Calculated properties

optB88-vdW//r2SCAN+rVV10 predicts that the reaction Ru(tmm)(CO)3 → Ru(tmm)(CO)2* + CO* (Ru(tmm)(CO)3 = tricarbonyl(trimethylenemethane)ruthenium) at a full inhibitor layer of octylphosphonic acid (bound by OctPO3H2 → PC8H18O3* + ½ H2; 5.4 per nm²), less one molecule per cell, on Cu(111) (clean surface) (surface cell area 1.48 nm²) (remark: not checked against measurements; a structure isn't fully relaxed; a surface atom is drawn up, over an unknown barrier; from a constrained structure, not a true saddle; the inhibitors move aside, over an unknown barrier; the reference layer relaxed to a lower form) has a transition-state energy (relative to the separated reactants) of 3.23 eV, an activation barrier (from the adsorbed state) of 3.75 eV and a shift of the transition-state energy by the inhibitor (inhibited less uninhibited surface, each at its best site) of 3.27 eV. HSE06-D3(BJ)//r2SCAN+rVV10 predicts that the reaction Ru(tmm)(CO)3 → Ru(tmm)(CO)2* + CO (Ru(tmm)(CO)3 = tricarbonyl(trimethylenemethane)ruthenium) on bare a-HfO2 (surface cell area 1.19 nm²) (remark: r2SCAN+rVV10 missed its lab check on barriers; one patch of a glass that a learned potential made) has a transition-state energy (relative to the separated reactants) of 0.23 eV. optB88-vdW//r2SCAN+rVV10 gives the reaction N-H* + Hf(NMe2)4 → N-Hf(NMe2)3* + HNMe2 (Hf(NMe2)4 = tetrakis(dimethylamido)hafnium) at a full inhibitor layer of phenol (bound by phenol → C6H5O* + H*; 1.7 per nm²) on amorphous Si3N4 with 4.3×10¹⁴ cm⁻² NH2 and 4.3×10¹⁴ cm⁻² NH (surface cell area 1.16 nm²) (remark: not checked against measurements; its edge-sharing tetrahedra may be unusually reactive; one patch of a glass that a learned potential made; the slab has a lower form) a transition-state energy (relative to the separated reactants) of -0.46 eV, an activation barrier (from the adsorbed state) of 0.95 eV, a shift of the transition-state energy by the inhibitor (inhibited less uninhibited surface, each at its best site) of 0.48 eV, a reaction energy (from the separated reactants to the adsorbed products) of -1.01 eV and a reaction energy (from the separated reactants to the separated products) of -1.00 eV. rev-vdW-DF2//r2SCAN+rVV10 gives the reaction CoCp2 → C10H9Co* + H* (by C-H scission; CoCp2 = bis(cyclopentadienyl)cobalt) at a full inhibitor layer of bis(dimethylamino)dimethylsilane (bound by SiMe2(NMe2)2 → SiC6H17N2* + ½ H2; 1.9 per nm²) on Ru(0001) (clean surface) (surface cell area 1.57 nm²) (remark: not checked against measurements; the inhibitors move aside, over an unknown barrier) a transition-state energy (relative to the separated reactants) of 0.52 eV, an activation barrier (from the adsorbed state) of 1.16 eV, a shift of the transition-state energy by the inhibitor (inhibited less uninhibited surface, each at its best site) of 1.96 eV and a reaction energy (from the separated reactants to the adsorbed products) of -0.40 eV. r2SCAN+rVV10 gives the reaction Mo(CO)6 → Mo(CO)5* + CO on alpha-cristobalite SiO2(101) with 4.9 surface OCH3 sites/nm² (surface cell area 1.63 nm²) (remark: this method missed its lab check on barriers) a transition-state energy (relative to the separated reactants) of 0.81 eV. rev-vdW-DF2//r2SCAN+rVV10 predicts that the reaction [C4H9S]* + ZrCl4 → Cl* + [C4H9S]ZrCl3 at a full inhibitor layer of butanethiol (bound by BuSH → C4H9S* + ½ H2; 6.1 per nm²) on W(110) (clean surface) (surface cell area 1.48 nm²) (remark: not checked against measurements; the top may be a constrained point on the way into the layer) has a transition-state energy (relative to the separated reactants) of 3.73 eV. rev-vdW-DF2//r2SCAN+rVV10 gives the reaction [C6H6N]* + LaCp3 → C5H5* + [C6H6N]La(C5H5)2 (LaCp3 = tris(cyclopentadienyl)lanthanum) at a full inhibitor layer of aniline (bound by aniline → C6H6N* + ½ H2; 4.5 per nm²) on bare TiN(100) (1.78 nm² cell) (remark: not checked against measurements; an inhibitor lifts off the surface, over an unknown barrier; from a constrained structure, not a true saddle; its electronic state is in doubt) a transition-state energy (relative to the separated reactants) of 2.47 eV and an activation barrier (from the adsorbed state) of 3.16 eV. rev-vdW-DF2//r2SCAN+rVV10 gives the reaction HfCp(NMe2)3 → C11H22HfN3* + H* (by C-H scission, on the surface's metal atoms; HfCp(NMe2)3 = (cyclopentadienyl)tris(dimethylamido)hafnium) on (2×1)-O/Mo(110) with 1/2 ML of O at 3-fold sites (surface cell area 1.12 nm²) (remark: r2SCAN+rVV10 missed its lab check on barriers; a lower path may exist; other bonds change too) a transition-state energy (relative to the separated reactants) of -0.81 eV. HSE06-D3(BJ)//r2SCAN+rVV10 predicts that the reaction MoO2Br* + H2 → MoHO2* + HBr on amorphous Ta2O5 (4.7 OH per nm²) that has undergone O-H* + MoO2Br2 → O-MoO2Br* + HBr (surface cell area 1.27 nm²) (remark: not checked against measurements; one patch of a glass that a learned potential made; the precursor's own reaction is doubtful; the slab has a lower form) has a transition-state energy (relative to the separated reactants) of 1.44 eV, a reaction energy (from the separated reactants to the adsorbed products) of 1.04 eV, a reaction energy (from the separated reactants to the separated products) of 1.46 eV and a desorption energy of the gaseous product of 0.43 eV. r2SCAN+rVV10 predicts that the reaction Ru(EtCp)2 → C14H17Ru* + H* (by C-H scission; Ru(EtCp)2 = bis(ethylcyclopentadienyl)ruthenium) at a full inhibitor layer of butylphosphonic acid (bound by BuPO3H2 + OH* → PC4H10O3* + H2O; 3.8 per nm²) on disordered RuO2 layer on Ru(0001), with 3.8 OH per nm² (a model of ruthenium's native oxide) (1.57 nm² cell) (remark: not checked against measurements; one patch of a glass that a learned potential made) has a transition-state energy (relative to the separated reactants) of 1.30 eV, an activation barrier (from the adsorbed state) of 2.22 eV, a shift of the transition-state energy by the inhibitor (inhibited less uninhibited surface, each at its best site) of 1.72 eV and a reaction energy (from the separated reactants to the adsorbed products) of 0.99 eV.